First-principles data

Compound  Symmetry  Method  V/N [Å^3/atom]
BaCaPb  P4/nmm  DFT (r2SCAN)  39.8